Simulation summary

fluorite-type SiO2 (Fm-3m) was studied in PBE+D3 (remark: doubtful: it includes the strain energy of another functional's geometry), where its total energy with respect to the I4/mmm structure equals 1204 meV/atom.

LiCl (Pm-3m) was studied in rev-vdW-DF2, where its total energy with respect to the I4/mmm structure equals 214.1 meV/atom.